When a sheet of HfNbSnS6 (space group P312) (1 layer) is calculated with rev-vdW-DF2, the density of states within about 0.2 eV of the Fermi level is 0.259 states/eV per atom.
When InAu<sub>2</sub>Sb(11-20) (space group No. 166) (4.2 Å thick film) is calculated with PBEsol (remark: doubtful), the density of states within about 0.2 eV of the Fermi level is 0.374 states/eV per atom.